Calculated properties

## Hf4FeSn2 in I4/mcm, (110) surface
DFT-r2SCAN results
workfunction: 4.58 eV

## Cr2B3 in Cmcm, (151) facet
DFT-r2SCAN results
workfunction: 4.62 eV

## Rh2ZrGa in I4/mmm, (100) surface
DFT-r2SCAN results
workfunction: 4.08 eV

## Bi2Ir2O7 (bismuth iridate) in Fd-3m, (100) facet
DFT-r2SCAN results
workfunction: 4.74 eV

## YAl2Si2 in P-3m1, (10-13) surface
DFT-r2SCAN results
workfunction: 4.19 eV

## half-Heusler TaRhSn, (110) facet
DFT-r2SCAN results
workfunction: 4.40 eV

## SmIr3B2 in P6/mmm, (11-22) facet
DFT-r2SCAN results
workfunction: 4.02 eV

## Y2Cu17 in R-3m, (10-11) facet
DFT-r2SCAN results
workfunction: 3.99 eV

## Nb4Ru in R-3m, (12-35) facet
DFT-r2SCAN results
workfunction: 3.83 eV

## Y4Mo4O11 in Pbam, (010) surface
DFT-r2SCAN results
workfunction: 2.12 eV

## Hf3BN2 in Immm, (010) surface
DFT-r2SCAN results
workfunction: 3.11 eV

## LuRuB2 in Pnma, (100) facet
DFT-r2SCAN results
workfunction: 2.92 eV

## Ta5Os in C2/m, (310) facet
DFT-r2SCAN results
workfunction: 4.73 eV

## CaMgPb in Pnma, (100) surface
DFT-r2SCAN results
workfunction: 2.25 eV

## Pd5B in P21/c, (102) facet
RPBE results
workfunction: 4.86 eV

## Er4AlS2 in Cmcm, (023) facet
DFT-r2SCAN results
workfunction: 3.24 eV